Computed values

[rev-vdW-DF2//r2SCAN+rVV10] methylated amorphous SiO2 with 2.8 Si-CH3/nm² and 1.4 OH/nm² (model of SiOCH), reaction C8H18O3P* + H2 → OctPO3H2 + H* at a full inhibitor layer of octylphosphonic acid (bound by OctPO3H2 + OH* → PC8H18O3* + H2O; 0.7 per nm²), surface cell area 1.45 nm² (remark: r2SCAN+rVV10 missed its lab check on layers' densities and losses; crowded by its periodic images; one patch of a glass that a learned potential made; the slab may have a lower form): activation barrier (from the adsorbed state) = 1.47 eV, transition-state energy (relative to the separated reactants) = 1.36 eV
[r2SCAN with HSE06 band edges] α-aluminum fluoride (R-3c, rhombohedral), interstitial titanium (remark: a lower state may be missing; an unsure finite-size correction): zero phonon line (electron capture at charge +3) = 6.94 eV, relaxation energy (electron capture at charge +3) = 1.61 eV, mean phonon energy (electron capture at charge +3) = 69 meV, lower bound on the Huang Rhys factor (electron capture at charge +3) = 23.4, classical barrier to nonradiative capture (electron capture at charge +3) = 4.41 eV, emission width at 300 K (electron capture at charge +3) = 0.84 eV